Simulation summary

According to PBEsol, Si: the Si(001) surface with 1 Br, 1 P and 1 Si added, structure e689e5 has an E − E_initial of 0.07 eV.